BaSrZn2 [P4/mmm], neutral Ba vacancy, 32-atom cell
functional: HSE06
DOS within ~0.4 eV of EF: 0.725 states/eV per atom

HfW2TiO8 [Imm2], N replacing O (site 1 of 4), 3.12% N substitution
functional: r2SCAN+D3(BJ)
remark: doubtful: the average over energy may be far from the value at the Fermi level itself, and can even change the other way
DOS within ~0.4 eV of EF: 0.384 states/eV per atom

Mo4WAl [C2/m]
functional: LDA
DOS within ~0.4 eV of EF: 0.597 states/eV per atom

TaWSSe3 [P3m1]
functional: r2SCAN+rVV10
DOS within ~0.4 eV of EF: 0.340 states/eV per atom

rock-salt indium phosphide
functional: HSE12
DOS within ~0.4 eV of EF: 0.389 states/eV per atom

Ti4NO [I41md]
functional: HISS
DOS within ~0.4 eV of EF: 0.376 states/eV per atom

NiCuSn4 [P4/mmm], Cd replacing Sn, 1 in every 16 substituted
functional: HSE06
DOS within ~0.4 eV of EF: 0.324 states/eV per atom

Ba2SnPbOs2O12 [C2]
functional: vdW-DF2
DOS within ~0.4 eV of EF: 0.455 states/eV per atom
DOS spin polarization near EF: 36.14 %
highest spin magnetic moment among all atomic sites: 0.672 μB

Sc4AgZn2In [R-3m], Al substituting for Zn, 1 in 8
functional: r2SCAN
DOS within ~0.4 eV of EF: 0.738 states/eV per atom

Sc2Rh4ZnGe [C2/m]
functional: SG4
remark: doubtful: the average over energy may be far from the value at the Fermi level itself, and can even change the other way
DOS within ~0.4 eV of EF: 0.260 states/eV per atom

Mn2CoB2 [Cmmm], Ni replacing Mn, 12.5% Ni substitution
functional: WC
DOS within ~0.4 eV of EF: 0.705 states/eV per atom
DOS spin polarization near EF: -6.88 %
total magnetization of the cell: 18.15 μB
highest spin magnetic moment among all atomic sites: 2.089 μB

SrPt3P [C2/m], Al replacing Pt (12-fold site), 1 in every 18 substituted
functional: r2SCAN
DOS within ~0.4 eV of EF: 0.371 states/eV per atom

HfZr2Pd4As4 [P1]
functional: r2SCAN+SOC
DOS within ~0.4 eV of EF: 0.207 states/eV per atom

Cr [Im-3m], Sb substituting for Cr, 1 in 32
functional: PBEsol
DOS within ~0.4 eV of EF: 0.753 states/eV per atom

La3PSe2 [Immm], neutral P vacancy, supercell size: 30 atoms
functional: HSE06
DOS within ~0.4 eV of EF: 0.409 states/eV per atom

MgRhCu2 [P4/mmm], neutral Cu-on-Rh antisite defect, supercell size: 32 atoms
functional: HSE06
DOS within ~0.4 eV of EF: 0.268 states/eV per atom

Mg3Y3PdAuCu [P3], neutral native Y interstitial, supercell size: 27 atoms
functional: HSE06
remark: doubtful: a label or description may not fit the structure that was computed
DOS within ~0.4 eV of EF: 0.555 states/eV per atom

Ir3CuZn4 [I4/mmm], Li replacing Zn, 6.25% Li substitution
functional: r2SCAN
DOS within ~0.4 eV of EF: 0.423 states/eV per atom

CoPt2Ni9 [P4/mmm]
functional: r2SCAN
DOS within ~0.4 eV of EF: 1.080 states/eV per atom
DOS spin polarization near EF: -72.03 %
highest spin magnetic moment among all atomic sites: 2.094 μB

Ba4MgIn [P4/mmm], neutral Mg-on-Ba antisite defect (13-fold site), supercell size: 24 atoms
functional: HSE06
DOS within ~0.4 eV of EF: 0.838 states/eV per atom

IrSn [P-3m1], Hf replacing Sn, 1 in every 18 substituted
functional: r2SCAN+SOC
DOS within ~0.4 eV of EF: 0.449 states/eV per atom

Nb2VAu2 [I4/mmm], Mo substituting for V, 1 in 5
functional: HISS
DOS within ~0.4 eV of EF: 0.477 states/eV per atom

Sr6RhPt [P-31c]
functional: PBEsol
DOS within ~0.4 eV of EF: 0.616 states/eV per atom

Au3Ag4In5 [Cm], Cd replacing In (next to 4 Ag, 2 Au and 3 In), 1 in every 15 substituted
functional: vdW-DF2
DOS within ~0.4 eV of EF: 0.279 states/eV per atom